DFT results

monoclinic hafnium oxide (P21/c, No. 14), C at an interstitial site, N↑ − N↓ equivalent to 1 μB at q = +1 and 0 μB at q = 0 by DD-r2SCAN (remark: such barriers missed their lab check, and real ones can be far lower) → classical electron capture barrier at charge +1 from the configuration coordinate diagram 0.12 eV, non-radiative electron-capture barrier by Marcus theory, starting from charge state +1 0.10 eV